With RPBE//rev-vdW-DF2, we obtain for the surface reaction CH₃NH₂_ads → CH₃_ads + NH₂_ads on Mo₅Si₃(110), Si termination (remark: only an estimate, as no saddle converged) an activation barrier from the adsorbed reactant of 1.42 eV and an energy of the transition state relative to the gas-phase reactant of 1.01 eV.

Calculations on Pd on Ag's site at the coherent twin boundary on (111) in Ag [Fm-3m] with r2SCAN (VASP) (remark: this method missed its lab check) yield a change in the fault energy per 1% of sites (estimated for a dilute random solution) of 0.4 mJ/m².

With r2SCAN on r2SCAN+rVV10 geometries, we obtain for the reaction Si-O + NH3 → Si-NH2 + H-O of one molecule with one Si-O bond in borosilicate glass (BSG) with 4 B atoms per 15 Si atoms (Si₃₀B₈O₇₂ cell) (r(Si–O) = 1.62 Å, θ(Si–O–B) = 126°, one bond selected for low ETS, attacked Si CN = 4 (O), leaving O CN = 1 (B) + 1 (Si)) (remark: the same calculation in r2SCAN+rVV10 missed its lab check on reaction energies; the glass is a bond-switching model; other bonds change too) a reaction energy (from the free gas and the empty glass, negative if favourable) of 0.51 eV.

With r2SCAN meta-GGA, we obtain for Cu substituting for Si at the coincidence interface of B20 CoSi(001) with Ti-terminated TiN(111) (substituting on the most open Si site, one solute atom per 1.15 nm², matched at 6:15 surface cells, rotated by 0°, TiN strained by 1.5% and -2.4%) (remark: not checked against measurements; an idealized interface, with no sites tried inside the TiN; r2SCAN probably overstates its magnetism; the host has moments that may be an artifact; the interface was relaxed in a higher electronic state) a segregation energy from a substitutional site in bulk CoSi (negative if bound) of -0.71 eV.

Calculations on an In atom (bonded to 7 O; 3.62 Å from the defect) at an O vacancy (charge 0; the missing O was bonded to 3 In and 1 Zn; nearest metals In at 2.0 Å, In at 2.2 Å, In at 2.5 Å, Zn at 3.3 Å and In at 3.5 Å) in amorphous In-Zn oxide (In:Zn = 5:1) with LAK on r2SCAN geometries (remark: such values missed their lab check, which had only other elements; a learned potential made the glass; it may ionize in a larger cell; the sign means little, as η is near 1) yield a quadrupole coupling C_Q of ¹¹⁵In of 176 MHz.

Calculations on Y–O bond cleavage in YCl₂(H₂O)-OY(OH)₂(H₂O) (a cluster model of Y₂O₃) by H₃PO₄ in aqueous solution (3 additional explicit water molecules, 1 M etchant, alternative to the lowest pathway found, incoming group binds to the metal first) with ωB97M-V/C-PCM//B3LYP-D4 (remark: this method missed its lab check; the metal has fewer neighbors than in many solids, so may react far more easily than its film; the metal may hold too few waters; ωB97M-V's barriers on metals are below measured ones; forms with a further bridge, which can be much lower, were left out) yield a Gibbs energy barrier at 25 °C (largest rise from the reactants or any minimum reached first) of 71.7 kJ/mol.

With r2SCAN meta-GGA, we obtain for polar orthorhombic (Pca21) HfO2 with Sc on 6.25% of the cation sites and Mo on 3.12% of the cation sites (stress-free, one quasi-random Hf29Sc2MoO64 cell) a mean static permittivity (at fixed strain) of 23.0, a static permittivity along the long axis a (at fixed strain) of 19.8, a static permittivity along b (at fixed strain) of 25.1 and a static permittivity along the polar axis c (at fixed strain) of 24.2.

With PBEsol on HSE06 geometries, we obtain for the chlorine-zinc pair (Cl(O)–Zn(Al)) in sapphire (Al₂O₃) (charge +1, spin 1/2, about C1 symmetry, nucleus: Zn with 3 O at 1.84 to 1.90 Å and 1 Cl at 2.41 Å, part of the defect, 2.77 Å from the atom with the most spin) (remark: the isotropic part lacks core polarization) an isotropic ⁶⁷Zn hyperfine coupling a of -1.70 MHz and an axial ⁶⁷Zn hyperfine coupling b (A∥ = a + 2b) of 1.05 MHz.

With harmonic transition-state theory on RPBE//rev-vdW-DF2, we obtain for the reaction Zr(N(CH3)2)3(Cp)* → Zr(CH3NCH2)(N(CH3)2)2(Cp)* + H* on Al-terminated D023-ZrAl3(110) a log10 of the backward rate constant in s⁻¹ (300 °C, per site at unit coverages) of 1.9 and a log10 of the reaction probability per collision from the gas (300 °C) of -22.6.

With ωB97M-V//ωB97X-D3(BJ) (ωB97X-V for some structures), we obtain for the gas-phase formation of Mo(SiCl₃)Br₃ and HBr from MoBr₄ and SiHCl₃ by silylation (remark: not checked against measurements) an activation enthalpy at 298 K (from separated reactants, triplet path) of 149.1 kJ/mol.

With HSE06 on r2SCAN geometries, we obtain for a Ga atom (bonded to 5 O at 1.86 to 2.02 Å) in amorphous In-Ga-Zn oxide (In:Ga:Zn = 3:2:1) (defect-free, quenched sample 7) (remark: such values missed their lab check; a learned potential made the glass) a quadrupole coupling C_Q of ⁷¹Ga of 15.1 MHz.

Calculations on a double C substitution at adjacent upper and lower S sites of an isolated 2H-WS₂ monolayer with r2SCAN+rVV10 (remark: a lower bound, as the guest's own compounds aren't counted; not checked against measurements) yield a formation energy when neutral (W-rich, with C from graphite) of 4.56 eV and a formation energy when neutral (S-rich, with C from graphite) of 7.11 eV.

Calculations on ruthenium at an interstitial site in wurtzite GaN [P6₃mc] (charge +1, spin 1/2, about Cs symmetry, nucleus: Ru with 6 N at 2.21 to 2.50 Å and 6 Ga at 2.28 to 2.69 Å, part of the defect and with the most spin) with HSE06 hybrid DFT (remark: transition-metal guests' couplings missed their lab check; this charge is never the stable one; the orbital term is left out, and may be large) yield a principal ¹⁰¹Ru hyperfine value (smallest in size) of -20.9 MHz, a principal ¹⁰¹Ru hyperfine value (middle in size) of 66.8 MHz, a principal ¹⁰¹Ru hyperfine value (largest in size) of 76.0 MHz and a core-polarization part of the isotropic ¹⁰¹Ru hyperfine coupling of 19.0 MHz.

Calculations on strontium incorporated on the aluminum sublattice in wurtzite AlN (charge +2, spin 3/2, about Cs symmetry, nucleus: Al with 4 N at 1.84 to 1.91 Å, 1.91 Å from the atom with the most spin, mean of 4 alike) with r2SCAN on HSE06 geometries (remark: the ground state is unsure; the sign means little, as η is near 1) yield a quadrupole coupling eQVzz/h of ²⁷Al of -6.10 MHz.

Calculations on an O atom (of a hydroxyl; neighbours Ga at 2.05 Å (which has 6 O), In at 2.26 Å (5 O), In at 2.34 Å (6 O); H at 0.991 Å; 0.99 Å from the defect) at interstitial H (charge +1; as a hydroxyl; nearest metals Ga at 2.7 Å, In at 2.7 Å, In at 2.8 Å, In at 2.9 Å and In at 3.0 Å) in amorphous In-Ga-Zn oxide (In:Ga:Zn = 4:1:1) with r2SCAN meta-GGA (remark: not checked against measurements; a learned potential made the glass; includes a lasting rearrangement of the glass; without the cell's charged background, about 0.2 eV higher per unit of positive charge; with the core hole its sign may differ) yield an initial-state O 1s binding-energy shift (relative to its element's mean in the defect-free film) of 1.12 eV and an initial-state O 1s binding-energy shift (relative to the same atom without the defect) of 1.22 eV.

Calculations on boron at an interstitial site in α-SnO [P4/nmm] with DD-RSH-CAM (remark: a lower state may be missing; a charge may not be stable; a further charge may be stable; this method missed its lab check) yield a highest stable charge of 1 e.